Au2 Bi1 Na4 Sb1 (Amm2, No. 38) | r2SCAN+rVV10 | density of states effective mass for electrons: 0.58 m_0 | NC (300 K): 1.1e+19 cm^-3 | energy difference between the first and second conduction bands: 0.14 eV | effective hole mass: 0.30 m_0 | mdh*: 1.3 m_0 | effective density of states in the valence band at room temperature: 3.7e+19 cm^-3
As1 Ce1 O3 (P2_1/c, No. 14) | HSE06 | calculated energy gap: 3.8 eV